Simulation summary

At the HSE06 level, Ca₅Mn₈O₂₁Sr₃ in P1 shows a calculated band gap of 0.00 eV.
At the r2SCAN level, BaTiPt in P4/nmm shows a unscreened plasma energy of free electrons of 3.21 eV, a least unscreened plasma energy over polarisations of 2.51 eV, a lowest plasmon of 10.07 eV, a sunlight absorbed by an opaque piece of 52 %, a daylight through a 10 nm film of 30 % and a width of hyperbolic range of 0.00 eV.
At the r2SCAN level, Co₂RhY₅ in I4/mcm shows a largest spin moment within a sphere of 1.21 μB and a best other order less best altermagnet of -42 meV per magnetic atom.
According to HSE06, Br₇Cr₃Te in P3m1 has a sizes of the largest moments within atomic spheres (Cr) of 3.08 μB and a sizes of the largest moments within atomic spheres (Te) of 0.34 μB.
According to r2SCAN+rVV10, Na₂Pb₂Se₆U in C2/m has a hole mass (along b) of 0.50 m_e, a hole mass (at 4° from the normal to the bc plane) of 0.77 m_e and a hole mass (at 4° from c) of 4.7 m_e.
At the r2SCAN level, Pd4Au in Immm shows an electrons per atom (filled shells, Pd 4d) of 9.3, a band centre from the Fermi level (filled shells, Pd 4d) of -2.37 eV, an electrons per atom (filled shells, Au 5d) of 9.7 and a band centre from the Fermi level (filled shells, Au 5d) of -4.02 eV.
At the r2SCAN+rVV10 level, AsCa₆I₃P₂ in C2/m shows a bulk modulus of 37 GPa.
According to r2SCAN, CoCs₂O₁₂Pu₃ in R3̄m has a site moments (Co) of 2.40 μB and a site moments (Pu) of 1.50 μB.